Simulation summary

We ran AFQMC on cohesion (against r²SCAN) on orthorhombic Al2 Ga1 N3 (space group Cmc2_1) and found that its auxiliary-field quantum Monte Carlo correction to the cohesive energy is 0.06 eV/atom.

We ran AFQMC on cohesion (against r²SCAN) on orthorhombic Mg2 O5 W1 (space group Cmcm) and found that its auxiliary-field quantum Monte Carlo correction to the cohesive energy is -0.07 eV/atom.